Calculated properties

At the PET-OMat-S (machine-learned potential) level, Ta₄Nb₄MnFe (#65) shows a G_H of 44.43 GPa, a Young's modulus (Voigt–Reuss–Hill average) of 123.9 GPa, a maximum zone-centre phonon frequency ω_max of the modelled cell of 242.4 1/cm, a ΔE_mix vs. I4/mmm Ta₂Nb₂Mn and I4/mmm Ta₂Nb₂Fe of 2.966 meV per atom, a ν_H of 0.394 and a polycrystalline longitudinal elastic wave velocity v_l of 4.603 km/s. According to PBEsol, InPOS₃ (#1) has a G_H of 11.58 GPa, a Young's modulus (Voigt–Reuss–Hill average) of 29.01 GPa, a ν_H of 0.253, a polycrystalline longitudinal elastic wave velocity v_l of 3.324 km/s and an isotropic aggregate V_S of 1.912 km/s. At the MACE-MPA-0 (machine-learned potential) level, Cd6SSe2Te3 (Pm) shows a G_H of 13.33 GPa, a Young's modulus (Voigt–Reuss–Hill average) of 35.76 GPa, a ν_H of 0.342, a polycrystalline longitudinal elastic wave velocity v_l of 3.230 km/s, an isotropic aggregate V_S of 1.585 km/s and a Debye temperature Θ_D from the average sound velocity of 166.0 K. At the MACE-MPA-0 (machine-learned potential) level, Ag4SiGeTe6 (Cm) shows a G_H of 8.52 GPa, a Young's modulus (Voigt–Reuss–Hill average) of 23.51 GPa, a ν_H of 0.381, a polycrystalline longitudinal elastic wave velocity v_l of 2.813 km/s, an isotropic aggregate V_S of 1.235 km/s and a Debye temperature Θ_D from the average sound velocity of 130.5 K. At the PET-OMat-S (machine-learned potential) level, Al₄PAs₂Sb (#121) shows a G_H of 37.29 GPa, a Young's modulus (Voigt–Reuss–Hill average) of 93.93 GPa, a C11 of 99.30 GPa, a C12 of 47.12 GPa, a C13 of 48.59 GPa and a C33 of 98.06 GPa. According to PBEsol, Ba2AgAs (R-3m) has a G_H of 11.75 GPa, a Young's modulus (Voigt–Reuss–Hill average) of 30.08 GPa, a C11 of 43.24 GPa, a C12 of 14.08 GPa and a C13 of 17.68 GPa. At the MACE-MPA-0 (machine-learned potential) level, Cd3Mg3S4Se2 (P3m1) shows a G_H of 15.45 GPa, a Young's modulus (Voigt–Reuss–Hill average) of 41.86 GPa, a C11 of 70.44 GPa, a C12 of 42.63 GPa, a C13 of 31.85 GPa and a C33 of 77.39 GPa. At the PBEsol level, Ga₄NPSbAs (#82) shows a G_H of 49.33 GPa, a Young's modulus (Voigt–Reuss–Hill average) of 124.1 GPa, a C11 of 132.7 GPa, a C12 of 61.18 GPa and a C13 of 64.56 GPa. According to PET-MAD-S 1.6 (machine-learned potential), WRu₂Cu (#47) has a G_H of 40.19 GPa, a Young's modulus (Voigt–Reuss–Hill average) of 114.5 GPa, a ν_H of 0.424, a polycrystalline longitudinal elastic wave velocity v_l of 4.724 km/s, an isotropic aggregate V_S of 1.715 km/s and a Debye temperature Θ_D from the average sound velocity of 242.6 K. According to PBEsol, Sc₂YAlO₆ (#148) has a G_H of 83.61 GPa, a Young's modulus (Voigt–Reuss–Hill average) of 212.9 GPa, a C11 of 349.6 GPa, a C12 of 131.0 GPa and a C13 of 66.28 GPa. At the PBEsol level, Cd₂Sn₂PAs₃ (#5) shows a G_H of 24.80 GPa, a Young's modulus (Voigt–Reuss–Hill average) of 64.97 GPa, a ν_H of 0.310, a polycrystalline longitudinal elastic wave velocity v_l of 4.053 km/s, an isotropic aggregate V_S of 2.127 km/s and a Debye temperature Θ_D from the average sound velocity of 235.5 K. According to PET-MAD-S 1.6 (machine-learned potential), MgCdGe₂P₄ (#82) has a G_H of 33.42 GPa, a Young's modulus (Voigt–Reuss–Hill average) of 86.22 GPa, a C11 of 104.3 GPa, a C12 of 53.24 GPa, a C13 of 54.56 GPa and a C33 of 84.82 GPa. At the MACE-MPA-0 (machine-learned potential) level, InAlBP₃ (#156) shows a G_H of 31.45 GPa, a Young's modulus (Voigt–Reuss–Hill average) of 83.98 GPa, a C11 of 121.3 GPa, a C12 of 59.32 GPa, a C13 of 56.77 GPa and a C33 of 187.6 GPa. At the PET-OMat-S (machine-learned potential) level, B₄PAsSb₂ (#25) shows a G_H of 95.67 GPa, a Young's modulus (Voigt–Reuss–Hill average) of 225.0 GPa, a ν_H of 0.176, an empirical Vickers hardness estimate of 14.45 GPa, a polycrystalline longitudinal elastic wave velocity v_l of 6.800 km/s and an isotropic aggregate V_S of 4.264 km/s. According to PET-OMat-S (machine-learned potential), Zn₄S₂SeTe (#12) has a G_H of 23.80 GPa, a Young's modulus (Voigt–Reuss–Hill average) of 62.79 GPa, a ν_H of 0.319, a polycrystalline longitudinal elastic wave velocity v_l of 3.962 km/s, an isotropic aggregate V_S of 2.042 km/s and a Debye temperature Θ_D from the average sound velocity of 253.5 K. According to PBEsol, MgHgSi₂P₄ (#82) has a G_H of 37.21 GPa, a Young's modulus (Voigt–Reuss–Hill average) of 96.78 GPa, a C11 of 119.9 GPa, a C12 of 61.94 GPa and a C13 of 65.84 GPa. According to PET-OMAD-S (machine-learned potential), Ir₄Ga₄AlB (#12) has a G_H of 61.81 GPa, a Young's modulus (Voigt–Reuss–Hill average) of 166.1 GPa, a ν_H of 0.343, a polycrystalline longitudinal elastic wave velocity v_l of 4.547 km/s, an isotropic aggregate V_S of 2.221 km/s and a Debye temperature Θ_D from the average sound velocity of 305.4 K. According to PET-OMAD-S (machine-learned potential), chalcopyrite CdGeP₂ has a G_H of 33.28 GPa, a Young's modulus (Voigt–Reuss–Hill average) of 86.46 GPa, a C11 of 105.4 GPa, a C12 of 58.04 GPa, a C13 of 56.42 GPa and a C33 of 94.34 GPa. At the PET-OMAD-S+D3(BJ) (machine-learned potential) level, CsKCa2P2 (P4mm) shows a G_H of 10.16 GPa, a Young's modulus (Voigt–Reuss–Hill average) of 27.07 GPa, a C11 of 47.47 GPa, a C12 of 11.17 GPa, a C13 of 20.23 GPa and a C33 of 43.24 GPa. At the SevenNet-0 (machine-learned potential) level, Nb₂VRh (#40) shows a G_H of 34.37 GPa, a Young's modulus (Voigt–Reuss–Hill average) of 97.49 GPa, a ν_H of 0.418, a polycrystalline longitudinal elastic wave velocity v_l of 5.312 km/s, an isotropic aggregate V_S of 1.990 km/s and a Debye temperature Θ_D from the average sound velocity of 265.5 K. According to Stillinger-Weber (force field), Hg₃Se₂Te (#21) has a G_H of 16.96 GPa, a Young's modulus (Voigt–Reuss–Hill average) of 45.53 GPa, a ν_H of 0.342, a polycrystalline longitudinal elastic wave velocity v_l of 2.936 km/s, an isotropic aggregate V_S of 1.437 km/s and a Debye temperature Θ_D from the average sound velocity of 154.8 K. According to rigid-ion Morse (force field), Ca₃ZnO₄ (#6) has a G_H of 19.88 GPa, a Young's modulus (Voigt–Reuss–Hill average) of 55.52 GPa, a ν_H of 0.396, a polycrystalline longitudinal elastic wave velocity v_l of 5.891 km/s, an isotropic aggregate V_S of 2.440 km/s and a Debye temperature Θ_D from the average sound velocity of 329.6 K. According to MACE-MPA-0+D3(BJ) (machine-learned potential), KGaO₂ (#33) has a G_H of 29.23 GPa, a Young's modulus (Voigt–Reuss–Hill average) of 75.73 GPa, a ν_H of 0.296, a polycrystalline longitudinal elastic wave velocity v_l of 5.185 km/s, an isotropic aggregate V_S of 2.793 km/s and a Debye temperature Θ_D from the average sound velocity of 371.5 K. According to PET-MAD-S 1.6 (machine-learned potential), TiRh₇ (#225) has a G_H of 136.2 GPa, a Young's modulus (Voigt–Reuss–Hill average) of 341.9 GPa, a C11 of 359.1 GPa, a C12 of 169.1 GPa, a C44 of 173.5 GPa and a ν_H of 0.255.